Computed values

Calculations on NiCoSi4 [P4/nmm, tetragonal] (shear strain of +5.4% between the [001] and [100] directions) with PET-OMat-S (machine-learned potential) yield an energy relative to the unstrained cell of 7.506 meV/atom and a shear stress of 3.524 GPa. Calculations on BaNCSCl [P21/m, monoclinic] (+1.5% uniaxial deformation along [010]) with GGA-PBE yield an energy relative to the unstrained cell of 0.420 meV/atom and a uniaxial stress, positive in tension of 0.394 GPa. Calculations on a 2D form of GeBi2Te4 (in-plane εxx = εyy = +0.5%) with GGA-PBEsol yield an energy relative to the unstrained cell of 0.255 meV/atom and a mean in-plane stress, positive in tension of 0.535 N/m. With PET-OMAD-S (machine-learned potential), we obtain for CuBS2 [I-42d, tetragonal] (+1.2% biaxial strain parallel to (001)) an energy relative to the unstrained cell of 2.080 meV/atom and a mean in-plane stress, positive in tension of 1.979 GPa. Calculations on Ni3Sn2Sb2 [Cm] (-1% biaxial strain in the (001) plane) with SevenNet-0 (machine-learned potential) yield an energy relative to the unstrained cell of 0.880 meV/atom and a mean in-plane stress, positive in tension of -0.777 GPa. With MACE-MPA-0 (machine-learned potential), we obtain for InGa2AsSb2 [P3m1] (+0.75% shear strain between [0001] and [1-100]) an energy relative to the unstrained cell of 0.103 meV/atom and a shear stress of 0.146 GPa. Calculations on Pt3Co3Fe2 [P-4m2, tetragonal] (+1.6% biaxial strain parallel to (001)) with EAM (force field) yield an energy relative to the unstrained cell of 2.245 meV/atom and a mean in-plane stress, positive in tension of 1.704 GPa. Calculations on ordered AgCl0.5Br0.5 [R-3m, rhombohedral] (-1.5% biaxial strain parallel to (0001)) with GGA-PBE yield an energy relative to the unstrained cell of 1.192 meV/atom and a mean in-plane stress, positive in tension of -0.520 GPa. Calculations on NiCeSi2 [Cmcm, orthorhombic] (-3% biaxial strain in (001), no Poisson relaxation) with MACE-MPA-0 (machine-learned potential) yield an energy relative to the unstrained cell of 26.42 meV/atom and a mean in-plane stress, positive in tension of -8.829 GPa. Calculations on YScInN3 [P3m1] (+1.5% biaxial strain in the (0001) plane) with GGA-PBE yield an energy relative to the unstrained cell of 6.885 meV/atom and a mean in-plane stress, positive in tension of 5.470 GPa. With PET-OMAD-S (machine-learned potential), we obtain for Rb2Mg8YLuSb8 [C2/m] (-1% biaxial strain in the (001) plane) an energy relative to the unstrained cell of 1.410 meV/atom and a mean in-plane stress, positive in tension of -0.800 GPa. With GGA-PBE, we obtain for AlGa2ScO6 [Cm, monoclinic] (-0.75% biaxial strain parallel to (100)) an energy relative to the unstrained cell of 0.906 meV/atom and a mean in-plane stress, positive in tension of -1.618 GPa. With GGA-PBE, we obtain for Pd3LaSe4 [Pm-3n, cubic] (-0.75% biaxial strain parallel to (110)) an energy relative to the unstrained cell of 0.900 meV/atom and a mean in-plane stress, positive in tension of -0.797 GPa. Calculations on AlGaIn2O6 [R3, rhombohedral] (+4.5% biaxial strain parallel to (10-10)) with GGA-PBEsol yield an energy relative to the unstrained cell of 38.46 meV/atom and a mean in-plane stress, positive in tension of 11.86 GPa. Calculations on ordered Ta0.6Nb0.4C [C2/m, monoclinic] (-1% biaxial strain parallel to (001)) with MACE-MPA-0 (machine-learned potential) yield an energy relative to the unstrained cell of 5.199 meV/atom and a mean in-plane stress, positive in tension of -7.484 GPa. Calculations on karrooite (Ti2MgO5) [Cmcm, orthorhombic] (-1% biaxial strain parallel to (001)) with rigid-ion Morse (force field) yield an energy relative to the unstrained cell of 2.603 meV/atom and a mean in-plane stress, positive in tension of -3.627 GPa. Calculations on Sn3Zn2HgP6 [P-4m2, tetragonal] (+3% biaxial strain parallel to (001)) with GGA-PBE yield an energy relative to the unstrained cell of 11.77 meV/atom and a mean in-plane stress, positive in tension of 2.543 GPa. With EAM (force field), we obtain for FeNi3 [Pmmn, orthorhombic] (shear strain of +1.5% between the [100] and [001] directions) an energy relative to the unstrained cell of 0.566 meV/atom and a shear stress of 1.141 GPa. With PW91, we obtain for SnTlIn2Ti12 [P-6m2, hexagonal] (+2.25% strain along [0001], no Poisson relaxation) (remark: doubtful: it includes the strain energy of another functional's geometry) an energy relative to the unstrained cell of -5.346 meV/atom. With GGA-PBEsol, we obtain for Mg2PbSeTe2 [Imm2, orthorhombic] (+2% uniaxial deformation along [010]) an energy relative to the unstrained cell of 0.753 meV/atom and a uniaxial stress, positive in tension of 0.341 GPa. Calculations on CdGe2SiTe5 [P3m1, trigonal] (-2.4% biaxial strain parallel to (0001)) with DFT-LDA (remark: doubtful) yield an energy relative to the unstrained cell of 2.785 meV/atom. Calculations on a 2D form of ordered WS0.5Se1.5 (in-plane εxx = εyy = -0.5%) with GGA-PBEsol yield an energy relative to the unstrained cell of 0.840 meV/atom and a mean in-plane stress, positive in tension of -0.812 N/m. With PET-OMat-S (machine-learned potential), we obtain for Zn3Cd5SSe7 [R3m, rhombohedral] (-2.4% biaxial strain parallel to (0001)) an energy relative to the unstrained cell of 8.669 meV/atom and a mean in-plane stress, positive in tension of -2.196 GPa. Calculations on Nb3Ta2HfC6 [Cm, monoclinic] (+1.5% biaxial strain parallel to (100)) with PET-MAD-S 1.6 (machine-learned potential) yield an energy relative to the unstrained cell of 6.521 meV/atom and a mean in-plane stress, positive in tension of 6.201 GPa. Calculations on a 2D form of CoBrCl (in-plane εxx = εyy = +1.5%) with MACE-MPA-0 (machine-learned potential) yield an energy relative to the unstrained cell of 3.031 meV/atom and a mean in-plane stress, positive in tension of 0.813 N/m. With GGA-PBE, we obtain for Pb2MgS2Se [Immm, orthorhombic] (-3.6% biaxial strain parallel to (001)) an energy relative to the unstrained cell of 21.99 meV/atom and a mean in-plane stress, positive in tension of -4.056 GPa. Calculations on ReNaO4 [I41/a, tetragonal] (+3.6% biaxial strain in (001), no Poisson relaxation) with GGA-PBEsol yield an energy relative to the unstrained cell of 4.683 meV/atom and a mean in-plane stress, positive in tension of 1.660 GPa. Calculations on InSc6YN8 [Pmm2, orthorhombic] (+1.5% biaxial strain parallel to (001)) with MACE-MPA-0 (machine-learned potential) yield an energy relative to the unstrained cell of 7.155 meV/atom and a mean in-plane stress, positive in tension of 6.225 GPa. With PET-OMat-S (machine-learned potential), we obtain for Fe3C [Pnma, orthorhombic] (-2.4% biaxial strain parallel to (001)) an energy relative to the unstrained cell of 11.65 meV/atom and a mean in-plane stress, positive in tension of -8.175 GPa. With GGA-PBEsol, we obtain for ZnMgTl2H6 [Fm-3m, cubic] (+0.8% biaxial strain parallel to (110)) an energy relative to the unstrained cell of 0.406 meV/atom and a mean in-plane stress, positive in tension of 0.845 GPa. Calculations on Zr2HfN3 [P-3m1, trigonal] (+1% strain along [11-20], no Poisson relaxation) with PET-OMat-S (machine-learned potential) yield an energy relative to the unstrained cell of 1.660 meV/atom and a uniaxial stress, positive in tension of 4.342 GPa. With PET-OMat-S (machine-learned potential), we obtain for a 2D form of Pt3TeSSe4 (uniaxial ε = +0.8% along the shortest lattice translation) an energy relative to the unstrained cell of 0.414 meV/atom and a uniaxial stress, positive in tension of 0.429 N/m.